{"compound": "bare Cu(111) surface", "system": "ordered monolayer of the carboxylic acid C12H25NO2 (R-COOH → RCOO* + ½ H2, R = 11-aminoundecyl), 5.21 × 10¹⁴ molecules/cm², 2 per cell", "method": "optB88-vdW on rev-vdW-DF2 geometries", "remark": "not checked against measurements; noisy by about 0.05 eV", "substrate workfunction (WF) before SAM deposition [eV]": 5.09}